{"compound": "Th at the Σ7 (321)[-111] symmetric tilt grain boundary in fcc Ir", "system": "one solute atom per 0.83 nm²", "method": "r²SCAN", "remark": "this method missed its lab check", "lowest segregation energy, referenced to a substitutional site in bulk Ir (negative values favour segregation) [eV]": -2.26}